compound  case  theory  remark  net Mo growth per cycle (100 °C) [atoms/nm²]  net Mo growth per cycle (200 °C) [atoms/nm²]  net Mo growth per cycle (300 °C) [atoms/nm²]
thermal ALD of Mo on Mo(111) from MoO2Br2, then B2H6  doses: 10 Pa for 2 s then 100 Pa for 10 s, with 5 s purges  a mean-field microkinetic model on optB88-vdW//rev-vdW-DF2 (worse than guessing on published processes)  this model missed its lab check; a real surface may go on oxidising; saturation is unsure, as dense layers rebuild the surface; no growth of Mo, with solid B6O favoured; that may be false, as this functional puts deposition too far uphill  0.00  0.00  0.00